Simulation summary

Q: What does HSE06 on r2SCAN geometries give for an O atom (bonded to 2 In, 1 Ga and 1 Zn; 3.57 Å from the defect) at interstitial H (charge -1; as a hydroxyl; nearest metals Ga at 2.6 Å, Ga at 2.6 Å, Zn at 3.1 Å, Zn at 3.1 Å and Zn at 3.2 Å) in amorphous InGaZnO4 (cooled at 3 K/ps) (remark: such values missed their lab check; a learned potential made the glass; metals trap two of the electrons, and in HSE06 such forms are almost never as stable as charge +1; includes a lasting rearrangement of the glass)?
A: The nuclear quadrupole coupling constant C_Q of ¹⁷O is 2.55 MHz.